First-principles data

[DFT-r2SCAN] ordered Zr0.5Ti0.5NiGe (R3m): electron band mass = 0.83 mₑ
[DFT (LDA)] Ga4Al6P5Sb5 (P1), neutral Al vacancy (site 4 of 6), 40-atom cell, from the pure elements (remark: doubtful: it includes the strain energy of another functional's geometry): ΔEf = 2.53 eV
[DFT-PBEsol] LaScPt2Zn (I-4m2), (100) surface, 8.1 Å film: calculated electronic band gap = 0.00 eV
[rVV10] Pt3TaTeSe7 (Pm), two-dimensional structure, thickness 1 layer (remark: doubtful): workfunction = 4.82 eV
[SG4] chalcopyrite ZnGeP2 (I-42d), W substituting for Ge, 1 in 10: ΔE_sub = 2.11 eV
[MACE-MPA-0 (machine-learned potential)] WMoS2Te2 (Pm), neutral W vacancy (site 1 of 2), 24-atom cell, from the pure elements (remark: doubtful: it includes the strain energy of another functional's geometry): ΔEf = 2.18 eV
[DFT-HSE06] ScZrZn3(010) slab (Cmcm), 12.7 Å thick: calculated electronic band gap = 0.00 eV
[PET-OMat-S (machine-learned potential)] TiMo3Al12 (Cm), substitutional Nb on the Mo site (NbMo) (site 1 of 3), site fraction 1/6: ΔE_sub = -0.20 eV
[DFT-r2SCAN] LaAs5 (P21/m), substitutional P on the As site (PAs) (5-fold site), site fraction 1/30: ΔE_sub = 0.08 eV
[DFT-r2SCAN] Ba4SrAu (P21/m), (010) surface, 8.4 Å film: workfunction = 2.28 eV
[DFT-HSE06] ordered Rb2KAs0.5P0.5 (C2/m): formation energy from the elements = -0.26 eV per atom
[vdW-DF2] Pd3Ag2Sn (P2/m): electronic DOS in a window of about ±0.4 eV centered on the Fermi energy = 0.330 states/eV per atom